Within HSE06@PBE, Ga2CS [R3m] (+2% uniaxial strain along [0001], other dimensions held) is found to have a calculated band gap of 1.69 eV.

Within HSE06@PBE, wurtzite AlSb [P63mc] is found to have a calculated band gap of 1.59 eV. Measurements on AlSb (zincblende, F-43m) find a band gap of 1.58 eV (300 K).

beta-quartz silicon(IV) oxide was studied in DFT-r2SCAN, where its calculated band gap equals 6.07 eV. In experiments on SiO2 (quartz, P3121), the band gap is 9.0 eV (approximate).

Within RPBE, BaPbTiSnO6 [P4_2/mmc] is found to have a calculated band gap of 2.64 eV.

Within rSCAN, Cd4Se3S [Pm-3m] (+2% biaxial strain in the (001) plane) is found to have a calculated band gap of 0.00 eV.

Within HSE06@PBE, α-dialuminum trisulfide (-1% biaxial strain in the (0001) plane) is found to have a calculated band gap of 4.09 eV. As measured, unstrained Al2S3 (α, P61) has a band gap of 4.1 eV (300 K).

Hf2Ta3C5 [R-3m] (at 4.5 GPa) was studied in DFT-PBE, where its calculated band gap equals 0.00 eV.

SnSi2 [Cm] (+3.6% uniaxial strain along [100]) was studied in WC, where its calculated band gap equals 0.00 eV.

Zr2CN [Fmmm] was studied in SCAN, where its calculated band gap equals 0.00 eV.

Within DFT-HSE06, a 2D sheet of Hf3ZrSe4Te4 (+1.5% biaxial strain in its plane) is found to have a calculated band gap of 0.54 eV.

InGa3O6 [R-3] was studied in DFT-HSE06, where its calculated band gap equals 3.44 eV. As measured, (In0.25Ga0.75)2O3 (alloy) has a band gap of 4.55 eV (PLD film).

wurtzite AlAs [P63mc] was studied in WC, where its calculated band gap equals 1.66 eV. When AlAs (phase not stated) is measured, the band gap is 2.22 eV (77 K, indirect).